DFT results

r²SCAN+rVV10 run on NpCl₂F (Cm, #8) finished: electron effective mass at 2° from the a axis = 49 mₑ
r2SCAN run on LaCoC2 (P41) finished: ε′(633 nm) = 7.9, dielectric loss factor ε″ at 633 nm wavelength = 21
r2SCAN run on Sr₂IrPdAl₄ (Amm2, #38) finished: n(Ir 5d) per atom summed over filled states = 8.4, DOS-weighted average of E − EF over occupied Ir 5d states = -2.81 eV, n(Pd 4d) per atom summed over filled states = 9.4, DOS-weighted average of E − EF over occupied Pd 4d states = -3.85 eV, n(Al 3p) per atom summed over filled states = 2.4, DOS-weighted average of E − EF over occupied Al 3p states = -2.75 eV
r2SCAN run on HfGa₂ (Cmmm, #65) finished: principal component of the electric field gradient at the hafnium site = 6.99 ×10²¹ V/m², quadrupole asymmetry parameter for hafnium = 0.51, magnitude of the Hf quadrupole coupling constant = 570 MHz, Hf NQR frequency ν_NQR (highest line) = 119 MHz
r²SCAN+U run on La₂NiRhO₆ (C2/m, #12) finished: spin polarization of the current = -98 %
r2SCAN run on Ta₂GeC (R3m, #160) finished: product of resistivity and electron mean free path along the least favourable axis = 19.0 ×10⁻¹⁶ Ω m²
r²SCAN+rVV10 run on ordered Rb₂.₅Li₀.₅Sb (P6₃/mmc, #194) finished: average Bader volume of Rb = 36.0 Å3, average Bader volume of Li = 5.0 Å3, average Bader volume of Sb = 82.7 Å3
r2SCAN run on SrCu₉Ga₄ (I4/mcm, #140) finished: reflectance at 450 nm = 61 %, reflectance at 550 nm = 60 %, reflectance at 633 nm = 57 %, reflectance at 650 nm = 59 %